compound	space group	case	theory	result
InHg2CuS4	Pmn21	(010) surface plane, 2 Hg termination above 2 S	r²SCAN	outer atoms move out from slab middle (Hg) -0.60 Å
In3Se2S2	C2/m	(201) surface, ending in half a plane of In over Se	r2SCAN+rVV10	outer atoms move out from slab middle (In) 0.26 Å
Ta3TiO6	R-3	(10-11) surface plane, O termination above O and Ta	r2SCAN+U	outer atoms move out from slab middle (O) -0.05 Å
CuYS2	P212121	(010) surface plane, S termination above S	r²SCAN	outer atoms move out from slab middle (S) 0.06 Å
beta-TaBiO4	-	(001) surface plane, O termination above Bi, O, O, Ta and O	r²SCAN	outer atoms move out from slab middle (O) -0.15 Å
SnCuY3S7	P63	(10-10) surface plane, S termination above S and Y	r²SCAN	outer atoms move out from slab middle (S) -0.20 Å
RuHoBa2O6	Fm-3m	(111) surface plane, a half-occupied layer of Ho termination above BaO3	r²SCAN	outer atoms move out from slab middle (Ho) -0.21 Å
Sn4Ag4Ho3	Immm	(121) surface plane, Ag termination above Sn	r²SCAN	outer atoms move out from slab middle (Ag) -0.24 Å